Simulation summary

ScZnIn (F-43m) was studied in hybrid DFT (HSE06) (remark: without LO-TO splitting), where its highest zone-center phonon frequency equals 223 cm⁻¹.